DFT results

r2SCAN meta-GGA gives the coherent twin boundary with (111) as the twin plane in gallium(III) arsenide [F-43m, #216] (rotational twin, free-hole concentration 2×10²⁰ cm⁻³) (remark: not checked against measurements) a fault energy of 24.9 mJ/m².
LDA on r²SCAN geometries predicts that the extrinsic stacking fault on (0001) in Y [P63/mmc] (remark: not checked against measurements) has a fault energy of 47.5 mJ/m².
r2SCAN meta-GGA gives the intrinsic-type stacking fault on the (111) plane of silicon carbide [F-43m, #216] (hole concentration 10×10²⁰ cm⁻³) (remark: not checked against measurements) a fault energy of 8.2 mJ/m².
HSE06 on r²SCAN geometries gives the coherent twin boundary with (111) as the twin plane in silicon [Fd-3m, #227] (n = 2×10²⁰ cm⁻³) (remark: not checked against measurements; the cell has little or no gap) a fault energy of 21.9 mJ/m².
r2SCAN meta-GGA predicts that the coherent twin boundary with (111) as the twin plane in aluminum antimonide [F-43m, #216] (rotational twin, 2% biaxial compressive strain in-plane) (remark: not checked against measurements) has a fault energy of 7.8 mJ/m².
HSE06 on r²SCAN geometries gives the (111) ESF in gallium(III) phosphide [F-43m, #216] (remark: not checked against measurements) a fault energy of 35.8 mJ/m².
PBEsol on r²SCAN geometries predicts that the (110) APB in boron nitride [F-43m, #216] (translated parallel to the fault from the ideal position, stretched 3% perpendicular to it at constant stress, mechanical work included) (remark: not checked against measurements) has a fault energy of 5637 mJ/m².
HSE06 on r²SCAN geometries gives the (0001) ESF in indium(III) arsenide [P6₃mc, #186] (remark: not checked against measurements) a fault energy of -40.5 mJ/m².